Crystal  Space group  Theory  Crystal density [g/cm^3]  E_compound − E_competing phases [meV/atom]
DyScSe3  Pnma  r²SCANh  6.12  22